Calculated properties

Calculations on Ba2SrZrW2O5N4 (Cc) with HSE06 yield a calculated band gap E_g of 1.90 eV.
With r2SCAN, we obtain for trigonal In2C3N6 (P-31c, No. 163) a calculated band gap E_g of 0.69 eV.
With r2SCAN, we obtain for monoclinic Hf6Y5La2N15 (C2/m, No. 12) a calculated band gap E_g of 0.00 eV.
With r2SCAN, we obtain for tetragonal WTa4GeB2 (I4/mcm, No. 140) a calculated band gap E_g of 0.00 eV.
With r2SCAN, we obtain for cubic AlCo3B (Pm-3m, No. 221) a calculated band gap E_g of 0.00 eV.
With r2SCAN, we obtain for tetragonal Ir4Ru4Pr3CsSi8 (P4/mmm, No. 123) (remark: 4f levels left out) a calculated band gap E_g of 0.00 eV.
With r2SCAN, we obtain for orthorhombic Ga3Hg2La (Cmcm, No. 63) a calculated band gap E_g of 0.00 eV.
With HSE06, we obtain for cubic CuN2PF6 (P2_13, No. 198) a calculated band gap E_g of 5.79 eV.